First-principles data

Calculations on amorphous Mg53Si47 oxide with r²SCAN (remark: a learned potential made the glass) yield a formation energy of -2.930 eV/atom.

With r²SCAN, we obtain for melt-quenched amorphous silicon scandium oxide (Si$_{0.92}$Sc$_{0.08}$O$_{1.96}$) (remark: a learned potential made the glass) a formation energy of -2.959 eV/atom.

With r2SCAN+D3, we obtain for amorphous Ge21Sb15S64 (remark: a learned potential made the glass) a formation energy of -0.269 eV/atom.

With r2SCAN+D3, we obtain for melt-quenched amorphous Se-Ge-Si-As (32 at.% Ge, 14 at.% Si and 11 at.% As, balance Se) (remark: a learned potential made the glass) a formation energy of -0.127 eV/atom.

Calculations on melt-quenched amorphous Se-As-Sb (31 at.% As and 15 at.% Sb, balance Se) with r2SCAN+D3 (remark: a learned potential made the glass) yield a formation energy of -0.067 eV/atom.

Calculations on melt-quenched amorphous SiAlON (33.1 at.% Si, 4.1 at.% Al, 44 at.% O and 18.9 at.% N) with r²SCAN (remark: a learned potential made the glass) yield a formation energy of -2.279 eV/atom.

Calculations on amorphous Si61Mg29Ti10 oxynitride with 31% N with r²SCAN (remark: a learned potential made the glass) yield a formation energy of -2.322 eV/atom.

Calculations on melt-quenched amorphous SiTaON (20.7 at.% Si, 13.8 at.% Ta, 45.2 at.% O and 20.3 at.% N) with r²SCAN (remark: a learned potential made the glass) yield a formation energy of -2.228 eV/atom.

Calculations on melt-quenched amorphous SiTaON (30 at.% Si, 4.9 at.% Ta, 50.8 at.% O and 14.3 at.% N) with r²SCAN (remark: a learned potential made the glass) yield a formation energy of -2.405 eV/atom.

With r²SCAN, we obtain for melt-quenched amorphous silicon aluminum oxide (Al/(Si+Al) = 0.39) (remark: a learned potential made the glass) a formation energy of -2.966 eV/atom.

With r²SCAN, we obtain for melt-quenched amorphous SiScLaON (24.6 at.% Si, 8.5 at.% Sc, 5.4 at.% La, 45 at.% O and 16.6 at.% N) (remark: a learned potential made the glass) a formation energy of -2.656 eV/atom.

With r2SCAN+D3, we obtain for melt-quenched amorphous Ge-Te-Se-Si (28.6 at.% Te, 26.4 at.% Se and 9 at.% Si, balance Ge) (remark: a learned potential made the glass) a formation energy of -0.077 eV/atom.

With r²SCAN, we obtain for melt-quenched amorphous silicon aluminum yttrium oxide (Al/(Si+Al+Y) = 0.18, Y/(Si+Al+Y) = 0.08) (remark: a learned potential made the glass) a formation energy of -2.997 eV/atom.

Calculations on melt-quenched amorphous silicon aluminum yttrium oxide (Al/(Si+Al+Y) = 0.18, Y/(Si+Al+Y) = 0.12) with r²SCAN (remark: a learned potential made the glass) yield a formation energy of -3.044 eV/atom.

With r²SCAN, we obtain for melt-quenched amorphous silicon scandium lanthanum oxide (Sc/(Si+Sc+La) = 0.27, La/(Si+Sc+La) = 0.23) (remark: a learned potential made the glass) a formation energy of -3.319 eV/atom.

With r²SCAN, we obtain for amorphous Si59Sr28Al13 oxynitride with 21% N (remark: a learned potential made the glass) a formation energy of -2.653 eV/atom.

With r2SCAN+D3, we obtain for melt-quenched amorphous S-Ge-Si (30 at.% Ge and 16 at.% Si, balance S) (remark: a learned potential made the glass) a formation energy of -0.353 eV/atom.

With r²SCAN, we obtain for melt-quenched amorphous SiSrON (25 at.% Si, 16.6 at.% Sr, 42 at.% O and 16.4 at.% N) (remark: a learned potential made the glass) a formation energy of -2.542 eV/atom.

Calculations on melt-quenched amorphous yttrium silicon aluminum oxide (Si/(Y+Si+Al) = 0.34, Al/(Y+Si+Al) = 0.22) with r²SCAN (remark: a learned potential made the glass) yield a formation energy of -3.365 eV/atom.

With r²SCAN, we obtain for melt-quenched amorphous SiTiAlON (30.1 at.% Si, 2.8 at.% Ti, 2.1 at.% Al, 57.2 at.% O and 7.8 at.% N) (remark: a learned potential made the glass) a formation energy of -2.659 eV/atom.

With r2SCAN+D3, we obtain for melt-quenched amorphous Te-S-Ge-Sb (29.1 at.% S, 20 at.% Ge and 9 at.% Sb, balance Te) (remark: a learned potential made the glass) a formation energy of -0.090 eV/atom.

With r2SCAN+D3, we obtain for amorphous Ge29Si9Te62 (remark: a learned potential made the glass) a formation energy of 0.039 eV/atom.

Calculations on melt-quenched amorphous Se-As-Sb (37 at.% As and 8 at.% Sb, balance Se) with r2SCAN+D3 (remark: a learned potential made the glass) yield a formation energy of -0.045 eV/atom.

With r²SCAN, we obtain for melt-quenched amorphous SiAlScON (20.3 at.% Si, 12.3 at.% Al, 5.8 at.% Sc, 49.3 at.% O and 12.3 at.% N) (remark: a learned potential made the glass) a formation energy of -2.660 eV/atom.

With r²SCAN, we obtain for melt-quenched amorphous silicon strontium yttrium oxide (Sr/(Si+Sr+Y) = 0.31, Y/(Si+Sr+Y) = 0.11) (remark: a learned potential made the glass) a formation energy of -3.162 eV/atom.

With r2SCAN+D3, we obtain for melt-quenched amorphous Se-Ge-Te-As (27 at.% Ge, 26.7 at.% Te and 15 at.% As, balance Se) (remark: a learned potential made the glass) a formation energy of -0.040 eV/atom.

With r²SCAN, we obtain for melt-quenched amorphous LaSiON (22.1 at.% La, 16 at.% Si, 55.8 at.% O and 6.2 at.% N) (remark: a learned potential made the glass) a formation energy of -3.204 eV/atom.

Calculations on melt-quenched amorphous SbTe (atomic ratio Sb:Te = 25:75) with r2SCAN+D3 (remark: a learned potential made the glass) yield a formation energy of 0.029 eV/atom.

With r²SCAN, we obtain for melt-quenched amorphous silicon aluminum titanium oxide (Si$_{0.85}$Al$_{0.08}$Ti$_{0.07}$O$_{1.96}$) (remark: a learned potential made the glass) a formation energy of -2.933 eV/atom.

Calculations on melt-quenched amorphous silicon magnesium aluminum lanthanum oxide (Mg/(Si+Mg+Al+La) = 0.25, Al/(Si+Mg+Al+La) = 0.1, La/(Si+Mg+Al+La) = 0.09) with r²SCAN (remark: a learned potential made the glass) yield a formation energy of -3.014 eV/atom.

With r2SCAN+D3, we obtain for melt-quenched amorphous Te-Ge-Ga (12 at.% Ge and 8 at.% Ga, balance Te) (remark: a learned potential made the glass) a formation energy of 0.005 eV/atom.

Calculations on amorphous Si64Sr36 oxide with r²SCAN (remark: a learned potential made the glass) yield a formation energy of -3.081 eV/atom.